{"compound": "MnO₂ (manganese(IV) oxide)", "space_group": "P6₃/m, hexagonal", "system": "element: Li", "method": "r2SCAN+U", "theoretical bandgap of the Li-filled structure [eV]": 0.63}